Crystal & Method & Remark & Result \\
\hline
single Rh adatom at an A-type step on Rh(111) with Sn in every other edge site & transition-state theory on PBEsol & the same calculation in r2SCAN+rVV10 missed its lab check on barriers; the added element's arrangement is assumed; the prefactor is assumed, and may be tenfold off & terrace diffusion hop rate per path at 25 °C 2e+10 s⁻¹; terrace diffusion hop rate per path at 100 °C 5.9e+10 s⁻¹; terrace diffusion hop rate per path at 250 °C 2e+11 s⁻¹ \\
isolated Zr atom adsorbed at the B-type ledge of Pd(111) (triangular microfacet geometry) & transition-state theory on r2SCAN+rVV10 with PBEsol's prefactor & this method missed its lab check on barriers; the adatom is metastable, as it's lower once it enters or rearranges the surface; the program warned about an electronic state; the slab's magnetism may be an artefact & terrace diffusion hop rate per path at 25 °C 8.7e+10 s⁻¹ \\